{"formula": "W4Se5Te3", "sg": "P3m1", "xc": "optB88-vdW", "K0 [GPa]": 44}
{"formula": "Ni5Te8", "sg": "P-3m1", "xc": "PET-OMat-S (machine-learned potential)", "K0 [GPa]": 60}
{"formula": "ScInO3", "sg": "R3c, No. 161", "xc": "SevenNet-l3i5+D3(BJ) (machine-learned potential)", "K0 [GPa]": 167}
{"formula": "ZrMoCN", "sg": "P3m1", "xc": "DFT (LDA)", "K0 [GPa]": 313}
{"formula": "CsRbPtI6", "sg": "F-43m", "xc": "SevenNet-0+D3(BJ) (machine-learned potential)", "K0 [GPa]": 13}
{"formula": "ordered InP0.6Sb0.4", "sg": "R3m, No. 160", "xc": "DFT-PBEsol", "K0 [GPa]": 54}
{"formula": "Ga5P2NAs2", "sg": "Pm, No. 6", "xc": "PET-OMat-S (machine-learned potential)", "K0 [GPa]": 74}
{"formula": "Sn2BiSb3Te8", "sg": "Pm, No. 6", "xc": "MACE-MPA-0 (machine-learned potential)", "K0 [GPa]": 34}
{"formula": "Mg3ZnSn2Si2N8", "sg": "C2", "xc": "PET-MAD-S 1.6 (machine-learned potential)", "K0 [GPa]": 155}
{"formula": "Sr4H3F5", "sg": "P-43m, No. 215", "xc": "DFT (r2SCAN)", "K0 [GPa]": 60}
{"formula": "CuZnO2", "sg": "P3m1", "xc": "DFT-PBEsol", "K0 [GPa]": 147}
{"formula": "Te3Se5", "sg": "Pm-3m, No. 221", "xc": "DFT-PBEsol", "K0 [GPa]": 71}